Simulation summary

COTe (R3m), -1% [11-20] uniaxial strain | optB88-vdW (remark: doubtful) | CBM effective mass 1.01 mₑ
C3H6N8O6 (P-1), P = 2 GPa | HSE06+D3(BJ) | CBM effective mass 6.27 mₑ